DFT results

α-AlF3(11-20) slab, reaction Al(acac)* + F* + Sn(acac)2(g) → Al(acac)2* + SnF(acac)(g) at a top Al atom (originally bonded to 5 F), 1.39 nm² surface cell by RPBE//r²SCAN+rVV10 (remark: not checked against measurements; a state may be metastable) -> reaction energy of the ligand's uptake 0.30 eV
amorphous SiO2 with 4.1 OH/nm², reaction O-H* + HfCp2Cl2 → O-Hf(C5H5)Cl2* + CpH (HfCp2Cl2 = dichlorobis(cyclopentadienyl)hafnium) at a full inhibitor layer of acetic acid (bound by AcOH + OH* → C2H3O2* + H2O; 3.4 per nm²), less one molecule per cell,, 1.45 nm² periodic slab, gas held at 10 Pa by transition-state theory on r²SCAN+rVV10 (remark: not checked against measurements; one patch of a glass that a learned potential made; the slab has a lower form; with estimated vibrations) -> log10 of the net rate per site in s⁻¹, ignoring competing reactions (150 °C) -12.5, log10 of the net rate per site in s⁻¹, ignoring competing reactions (250 °C) -10.7, log10 of the net rate per site in s⁻¹, ignoring competing reactions (350 °C) -9.5
volume diffusion of Pt in fcc Cu by PBEsol (remark: the same calculation in r2SCAN missed its lab check) -> activation energy including any defect formation 2.43 eV
amorphous Si2N2O surface terminated with 1.7 NH2, 3.4 OH and 3.4 NH groups per nm², reaction N-H* + MoCl5 → N-MoCl4* + HCl, 1.18 nm² supercell by rev-vdW-DF2//r²SCAN+rVV10 (remark: r2SCAN+rVV10 missed its lab check on barriers; its edge-sharing tetrahedra may be unusually reactive; one patch of a glass that a learned potential made; the slab has a lower form) -> transition-state energy (relative to the separated reactants) -0.37 eV
Cl on an interfacial Ti site (coherent interface, C54 TiSi2(001) / O-terminated α-quartz SiO2(0001)), one solute atom per 0.59 nm², matched at 1:1 surface cells, rotated by 0.1°, SiO2 strained by -2.9% and -3.4%, with a the shortest axis and c the longest by PBEsol (remark: not checked against measurements; an idealized interface, with no sites tried inside the SiO2; the solute relaxes over 1 Å off that site) -> segregation energy from a substitutional site in bulk TiSi2 (negative if bound) (most stable site) -3.71 eV
AlN, vacancy–H defect pair (Vac_Al–H_i), charge +1, spin 3/2, about Cs symmetry, nucleus: Al with 4 N at 1.87 to 1.90 Å, 1.9 Å from the atom with the most spin, mean of 2 alike by r²SCAN on HSE06 geometries (remark: a state with opposed spins is lower; the ground state is unsure; the isotropic part lacks core polarization) -> isotropic ²⁷Al hyperfine coupling a -9.04 MHz, axial ²⁷Al hyperfine coupling b (A∥ = a + 2b) 0.38 MHz
surface reaction CH2CH_ads → CH2_ads + CH_ads over Rh(111) by harmonic transition-state theory on r²SCAN+rVV10//rev-vdW-DF2 (remark: the same calculation in rev-vdW-DF2 missed its lab check on barriers; the slab's lower magnetic state isn't used) -> log10 of the forward rate constant in s⁻¹ (200 °C) 3.6, log10 of the forward rate constant in s⁻¹ (300 °C) 5.3, log10 of the forward rate constant in s⁻¹ (400 °C) 6.4, log10 of the backward rate constant in s⁻¹ (300 °C, per site at unit coverages) 1.2
baddeleyite-type HfO2, Ta at an interstitial site (Ta_i), spin magnetic moments of 1 and 0 μB in charge states +4 and +3, respectively by HISS (remark: the spin is unsure; an unsure charge correction; the host also self-traps holes; such barriers missed their lab check, and real ones can be far lower) -> classical capture barrier from the configuration-coordinate curves (hole capture at charge +3) 2.46 eV, Marcus capture barrier (hole capture at charge +3) 2.49 eV
a-InGaO (In:Ga = 3:1), Ga atom (bonded to 4 O; 3.90 Å from the defect) at an O vacancy holding one H (charge -1; as H on metal; the missing O was bonded to 3 In and 1 Ga; nearest metals Ga at 1.3 Å, In at 1.7 Å, In at 2.6 Å, In at 2.6 Å and In at 3.7 Å) by r2SCAN (remark: not checked against measurements; a learned potential made the glass; metals trap two of the electrons, and in HSE06 such forms are almost never as stable as charge +1; without the cell's charged background, about 0.2 eV higher per unit of positive charge; with the core hole its sign may differ) -> initial-state Ga 1s binding-energy shift (relative to its element's mean in the defect-free film) 0.41 eV, initial-state Ga 1s binding-energy shift (relative to the same atom without the defect) 0.05 eV
AsNb in I4_1md, freestanding 0.59 nm thick membrane with (001) surface orientation, made, asymmetric slab of 4 atomic layers, ordered H adlayer (8.3 atoms/nm²) on the Nb-terminated top surface, 300 K, transport along the higher-conductivity in-plane <100> direction by r2SCAN (remark: not checked against measurements; magnetic here, unlike the bulk, perhaps spuriously; functionals differ widely on its moments; very sensitive to the Fermi level) -> ballistic conductance per width (Fermi level shifted by -0.2 eV) 3.79 G₀/nm, ballistic conductance per width (Fermi level shifted by -0.1 eV) 3.31 G₀/nm, ballistic conductance per width (Fermi level shifted by +0.1 eV) 1.95 G₀/nm, ballistic conductance per width (Fermi level shifted by +0.2 eV) 2.42 G₀/nm
5-layer stack of BN in Ab Ca Bc Cb Ba stacking, stacking order: bottom → top, anions: uppercase by r²SCAN+rVV10 (remark: not checked against measurements) -> mean electrostatic potential at layer 2's atoms minus layer 1's (from the bottom) -93.9 mV, electron transfer upward from layer 1 to layer 2 2.94 ×10¹² cm⁻², mean electrostatic potential at layer 3's atoms minus layer 2's (from the bottom) -119.5 mV, electron transfer upward from layer 2 to layer 3 3.22 ×10¹² cm⁻², mean electrostatic potential at layer 4's atoms minus layer 3's (from the bottom) -1.9 mV, electron transfer upward from layer 3 to layer 4 0.00 ×10¹² cm⁻²
amorphous InGaZnO4 of low density (5.24 g/cm³), In atom (bonded to 6 O; 3.96 Å from the defect) at an O vacancy holding one H (charge +1; as H on metal; the missing O was bonded to 1 In, 1 Ga and 1 Zn; nearest metals Zn at 1.9 Å, In at 2.2 Å, Zn at 2.7 Å, Ga at 2.9 Å and In at 3.2 Å) by r2SCAN (remark: not checked against measurements; a learned potential made the glass; without the cell's charged background, about 0.2 eV higher per unit of positive charge; with the core hole its sign may differ) -> initial-state In 1s binding-energy shift (relative to its element's mean in the defect-free film) -0.32 eV, initial-state In 1s binding-energy shift (relative to the same atom without the defect) -0.04 eV
gas-phase reaction YF → Y + F by a collision-limit estimate on CCSD(T)//PBE0-D3(BJ) (remark: not checked against measurements; the program warned about an electronic state) -> log10 of an upper bound on the high-pressure rate constant in s⁻¹ (200 °C) -58.8, log10 of an upper bound on the high-pressure rate constant in s⁻¹ (300 °C) -45.8, log10 of an upper bound on the high-pressure rate constant in s⁻¹ (400 °C) -36.7
tetragonal rutile O2Sn, Sn-site Si (Si_Sn), charge +1, spin 1/2, about C2v symmetry, nucleus: O with 1 Si at 2.13 Å and 2 Sn at 2.24 Å, with the most spin by DD-PBE0 on HSE06 geometries -> isotropic ¹⁷O hyperfine coupling a -52.6 MHz, axial ¹⁷O hyperfine coupling b (A∥ = a + 2b) -130 MHz, quadrupole coupling eQVzz/h of ¹⁷O -12.5 MHz, net spin on the atom (in its Voronoi cell) 0.883 electrons
amorphous InGaZnO_x (In/Ga/Zn molar ratio 1/1/4), O atom (bonded to 1 In and 3 Zn; 2.98 Å from the defect) at an O vacancy holding two H (charge 0; as two H on metals; the missing O was bonded to 1 Ga and 2 Zn; nearest metals Zn at 1.8 Å, Zn at 1.9 Å, Ga at 2.4 Å, Zn at 3.3 Å and Ga at 3.3 Å) by HSE06 on r²SCAN geometries (remark: such values missed their lab check; a learned potential made the glass) -> quadrupole coupling C_Q of ¹⁷O 2.07 MHz
MoP in P-6m2, freestanding 1.11 nm thick membrane with (0001) surface orientation, made, 7-atomic-layer slab, Mo termination on both surfaces, ordered F overlayer adsorbed on the upper one at a coverage of 5.5 atoms/nm², 300 K, current ∥ [11-20], atomic-sphere projection by r2SCAN (remark: magnetic here, unlike the bulk, perhaps spuriously; functionals differ widely on its moments) -> share of the ballistic conductance (layer 6 from the top, P) 0.8 %, share of the ballistic conductance (layer 7 from the top, Mo) 22.6 %
Si(100)-2×1:H, with a single H on every dimer atom, reaction Ru(tmm)(CO)3 → Ru(tmm)(CO)2* + CO (Ru(tmm)(CO)3 = tricarbonyl(trimethylenemethane)ruthenium), 1.18 nm² supercell by optB88-vdW//r²SCAN+rVV10 (remark: r2SCAN+rVV10 missed its lab check on barriers) -> activation barrier (from the adsorbed state) 1.59 eV, transition-state energy (relative to the separated reactants) 1.07 eV
otherwise H-covered Si(001)-2×1, reaction GeH3* → GeH* + H2(g) (elimination from an adsorbed fragment; the group's H leaves with one of its own H atoms) at the two atoms of one dimer (Ge-GeH3 and Ge-H), 2.36 nm² cell by transition-state theory on rev-vdW-DF2//r²SCAN+rVV10 (remark: not checked against measurements; a lower path may exist) -> log10 of the rate constant of crossing the barrier in s⁻¹ (400 °C) 1.3, log10 of the rate constant of crossing the barrier in s⁻¹ (600 °C) 4.1, log10 of the rate constant of crossing the barrier in s⁻¹ (800 °C) 5.8, log10 of the rate constant of crossing the barrier in s⁻¹ (1000 °C) 7.1
AlN, layered hexagonal, buckling suppressed by constraint, In dopant on 25% of cation sites, zero pressure, one Al36In12N48 SQS by LDA (remark: not checked against measurements) -> energy relative to the wurtzite phase 306.1 meV per formula unit
amorphous SiBCN with 8 at.% H (Si28B24N54C8H10 model), one H2 molecule, bottleneck in one amorphous cell, ringed by 8 Si, 3 B and 11 N atoms, centred 1.91 Å from the closest atom of the unperturbed matrix, shortest contact d(H–H) = 1.86 Å by r²SCAN+rVV10 (remark: the glass is a bond-switching model; for the intact gas, which may also react with the glass) -> length of the hop over the barrier 5.1 Å, largest net move of an atom of the glass in the hop over the barrier 0.1 Å, barrier of that single hop from its shallower side (at coarser settings) 0.45 eV, barrier of that single hop from its deeper side (at coarser settings) 0.48 eV
SiCO glass without hydrogen (carbon content 9 at.%, represented by Si42C10O64), reaction Si-C + NH3 → Si-NH2 + H-C of one molecule with one Si-C bond, Si–C 1.89 Å, one bond taken as typical, target Si linked to 3 O and 1 C, outgoing C linked to 4 Si at 107°/114°/117° to the bond by r²SCAN+rVV10 (remark: not checked against measurements; the glass is a bond-switching model; other bonds change too) -> energy of the molecule beside the bond before it reacts (relative to the free gas and the empty glass) -0.02 eV
LaNi4Si in Cmmm, r2SCAN structure, axes c < a < b by r2SCAN -> product ρλ of resistivity and mean free path (constant mean free path, along a) 17.1 ×10⁻¹⁶ Ω m², product ρλ of resistivity and mean free path (constant mean free path, along b) 9.98 ×10⁻¹⁶ Ω m², product ρλ of resistivity and mean free path (constant mean free path, along c) 11.9 ×10⁻¹⁶ Ω m², product ρλ of resistivity and mean free path (constant mean free path, from the conductivity's mean over directions) 12.4 ×10⁻¹⁶ Ω m²
bcc W(110) / Mo-terminated A15 Mo3Si(001) junction, written bottom/top, 20:6 surface unit cells matched, mismatch strain up to 1.7%, each crystal twisted by 10° from the previous one (close-packed rows) by RPBE (remark: the same calculation in r2SCAN missed its lab check; an idealized interface; a lower structure may exist) -> work of adhesion (between the lower W and the upper Mo3Si) 4.48 J/m²
hexagonal La2O3 in P-3m1, La-site Zn (Zn_La) by r²SCAN with HSE06 band edges (remark: this method missed its lab check on levels) -> zero phonon line (electron capture at charge 0) 4.51 eV, relaxation energy (electron capture at charge 0) 1.70 eV, mean phonon energy (electron capture at charge 0) 42 meV, lower bound on the Huang Rhys factor (electron capture at charge 0) 40.6, classical barrier to nonradiative capture (electron capture at charge 0) 1.16 eV, emission width at 300 K (electron capture at charge 0) 0.77 eV